formula	space group	method	result
InGa2Bi2	No. 127	r2SCAN+rVV10	imaginary part of the interband dielectric function at 3 eV 9.9; imaginary part of the interband dielectric function at 5 eV 2.2
BaRu2P2	I4/mmm	r²SCAN	imaginary part of the interband dielectric function at 3 eV 14; imaginary part of the interband dielectric function at 5 eV 8.0
Sn3S	No. 25	r2SCAN+rVV10	imaginary part of the interband dielectric function at 3 eV 15; imaginary part of the interband dielectric function at 5 eV 5.7
La3PdAl3Ge2	No. 189	r²SCAN	imaginary part of the interband dielectric function at 3 eV 16; imaginary part of the interband dielectric function at 5 eV 8.3
Hf4Al3	No. 191	r²SCAN	imaginary part of the interband dielectric function at 3 eV 13; imaginary part of the interband dielectric function at 5 eV 8.8
Nb2VRh	P42/mmc	r²SCAN	imaginary part of the interband dielectric function at 3 eV 18; imaginary part of the interband dielectric function at 5 eV 12
CsCuZrTeS2	No. 63	r2SCAN+rVV10	imaginary part of the interband dielectric function at 0.5 eV 0.60; imaginary part of the interband dielectric function at 0.75 eV 0.74; imaginary part of the interband dielectric function at 1 eV 1.7; imaginary part of the interband dielectric function at 1.25 eV 1.5; imaginary part of the interband dielectric function at 1.5 eV 1.9; imaginary part of the interband dielectric function at 2 eV 7.6
Au4Be3	No. 139	r²SCAN	imaginary part of the interband dielectric function at 3 eV 7.6; imaginary part of the interband dielectric function at 5 eV 6.7
Sc2Nb	No. 12	r²SCAN	imaginary part of the interband dielectric function at 3 eV 15; imaginary part of the interband dielectric function at 5 eV 6.5
YNiB4	Pbam	r²SCAN	imaginary part of the interband dielectric function at 0.5 eV 51; imaginary part of the interband dielectric function at 0.75 eV 40; imaginary part of the interband dielectric function at 1 eV 23; imaginary part of the interband dielectric function at 1.25 eV 17; imaginary part of the interband dielectric function at 1.5 eV 12; imaginary part of the interband dielectric function at 2 eV 12
AgAu5	No. 65	r²SCAN	imaginary part of the interband dielectric function at 0.5 eV 44; imaginary part of the interband dielectric function at 0.75 eV 11; imaginary part of the interband dielectric function at 1 eV 4.8; imaginary part of the interband dielectric function at 1.25 eV 2.6; imaginary part of the interband dielectric function at 1.5 eV 1.5; imaginary part of the interband dielectric function at 2 eV 0.86
TiAgAl2	No. 123	r²SCAN	imaginary part of the interband dielectric function at 0.5 eV 28; imaginary part of the interband dielectric function at 0.75 eV 23; imaginary part of the interband dielectric function at 1 eV 24; imaginary part of the interband dielectric function at 1.25 eV 19; imaginary part of the interband dielectric function at 1.5 eV 17; imaginary part of the interband dielectric function at 2 eV 16